We ran PBEsol on the (010) surface of GeSi3 in Imm2 (12.8 Å film, hydrogen-capped) and found that its nucleus-to-nucleus film thickness excluding hydrogen atoms is 10.34 Å and its smallest separation between two non-hydrogen atoms is 2.340 Å. We ran r2SCAN on the (100) surface of Si5C in I-4m2, #119 (5.4 Å film, hydrogen-capped) and found that its nucleus-to-nucleus film thickness excluding hydrogen atoms is 3.846 Å and its smallest separation between two non-hydrogen atoms is 1.901 Å. When the (110) surface of SiGe in Imm2, #44 (6.9 Å film, hydrogen-capped) is calculated with r2SCAN, the nucleus-to-nucleus film thickness excluding hydrogen atoms is 4.577 Å and the smallest separation between two non-hydrogen atoms is 2.365 Å. We ran PBEsol on the (110) surface of Si (3.8 Å film, hydrogen-capped) and found that its nucleus-to-nucleus film thickness excluding hydrogen atoms is 1.891 Å and its smallest separation between two non-hydrogen atoms is 2.340 Å. We ran PBE on the (10-10) surface of Ge3Si in P63mc, #186 (3.5 Å film, hydrogen-capped) and found that its nucleus-to-nucleus film thickness excluding hydrogen atoms is 2.254 Å and its smallest separation between two non-hydrogen atoms is 2.414 Å. When the (10-10) surface of R8 Ge in R-3, #148 (3.6 Å film, hydrogen-capped) is calculated with PBE, the nucleus-to-nucleus film thickness excluding hydrogen atoms is 4.575 Å and the smallest separation between two non-hydrogen atoms is 2.428 Å. When the (11-20) surface of Si3Ge2Sn in P3m1, #156 (6.0 Å film, hydrogen-capped) is calculated with PBEsol, the nucleus-to-nucleus film thickness excluding hydrogen atoms is 4.262 Å and the smallest separation between two non-hydrogen atoms is 2.346 Å. When the (10-10) surface of SnGe (tin germanide) in P63mc, #186 (11.2 Å film, hydrogen-capped) is calculated with r2SCAN, the nucleus-to-nucleus film thickness excluding hydrogen atoms is 8.637 Å and the smallest separation between two non-hydrogen atoms is 2.632 Å. We ran PBEsol on the (100) surface of SnGeSi in Imm2 (6.2 Å film, hydrogen-capped) and found that its nucleus-to-nucleus film thickness excluding hydrogen atoms is 4.316 Å and its smallest separation between two non-hydrogen atoms is 2.387 Å. When the (110) surface of cubic diamond (C) (18.9 Å film, hydrogen-capped) is calculated with r2SCAN, the nucleus-to-nucleus film thickness excluding hydrogen atoms is 17.59 Å and the smallest separation between two non-hydrogen atoms is 1.522 Å. When the (010) surface of SnSi5 (tin silicide) in Imm2, #44 (11.9 Å film, hydrogen-capped) is calculated with r2SCAN, the nucleus-to-nucleus film thickness excluding hydrogen atoms is 10.14 Å and the smallest separation between two non-hydrogen atoms is 2.344 Å. We ran r2SCAN on the (100) surface of SiGeC2 in P-4m2, #115 (7.9 Å film, hydrogen-capped) and found that its nucleus-to-nucleus film thickness excluding hydrogen atoms is 6.391 Å and its smallest separation between two non-hydrogen atoms is 1.871 Å. We ran PBEsol on the (010) surface of SnSiGe2 in Fmm2, #42 (14.8 Å film, hydrogen-capped) and found that its nucleus-to-nucleus film thickness excluding hydrogen atoms is 13.45 Å and its smallest separation between two non-hydrogen atoms is 2.414 Å. When the (110) surface of zinc-blende SnC in F-43m, #216 (10.7 Å film, hydrogen-capped) is calculated with PBEsol, the nucleus-to-nucleus film thickness excluding hydrogen atoms is 8.878 Å and the smallest separation between two non-hydrogen atoms is 2.155 Å. When the (010) surface of SnSi2Ge3 in Imm2 (18.2 Å film, hydrogen-capped) is calculated with PBEsol, the nucleus-to-nucleus film thickness excluding hydrogen atoms is 16.36 Å and the smallest separation between two non-hydrogen atoms is 2.391 Å. We ran PBE on the (100) surface of SnGe4 (tin germanide) in C2/m, #12 (6.1 Å film, hydrogen-capped) and found that its nucleus-to-nucleus film thickness excluding hydrogen atoms is 5.034 Å and its smallest separation between two non-hydrogen atoms is 2.450 Å. When the (10-10) surface of 4H-SiC in P63mc, #186 (8.0 Å film, hydrogen-capped) is calculated with r2SCAN, the nucleus-to-nucleus film thickness excluding hydrogen atoms is 7.074 Å and the smallest separation between two non-hydrogen atoms is 1.871 Å. When the (11-20) surface of SnGe2 in P3m1 (4.2 Å film, hydrogen-capped) is calculated with PBEsol, the nucleus-to-nucleus film thickness excluding hydrogen atoms is 2.207 Å and the smallest separation between two non-hydrogen atoms is 2.429 Å. We ran PBE on the (100) surface of Ge2Si in C2/m, #12 (18.0 Å film, hydrogen-capped) and found that its nucleus-to-nucleus film thickness excluding hydrogen atoms is 15.97 Å and its smallest separation between two non-hydrogen atoms is 2.367 Å. When the (11-20) surface of SnGeSi4 in P3m1, #156 (4.0 Å film, hydrogen-capped) is calculated with r2SCAN, the nucleus-to-nucleus film thickness excluding hydrogen atoms is 2.175 Å and the smallest separation between two non-hydrogen atoms is 2.339 Å. We ran PBE on the (11-20) surface of Ge5Si in P3m1, #156 (6.1 Å film, hydrogen-capped) and found that its nucleus-to-nucleus film thickness excluding hydrogen atoms is 3.996 Å and its smallest separation between two non-hydrogen atoms is 2.411 Å. When the (100) surface of SnSi3 (tin silicide) in C2/m, #12 (9.9 Å film, hydrogen-capped) is calculated with r2SCAN, the nucleus-to-nucleus film thickness excluding hydrogen atoms is 7.656 Å and the smallest separation between two non-hydrogen atoms is 2.350 Å. When the (11-20) surface of SnGe3 in R3m (8.5 Å film, hydrogen-capped) is calculated with PBE, the nucleus-to-nucleus film thickness excluding hydrogen atoms is 6.497 Å and the smallest separation between two non-hydrogen atoms is 2.477 Å. We ran PBEsol on the (110) surface of GeSi2 in C2/m (11.1 Å film, hydrogen-capped) and found that its nucleus-to-nucleus film thickness excluding hydrogen atoms is 10.56 Å and its smallest separation between two non-hydrogen atoms is 2.339 Å.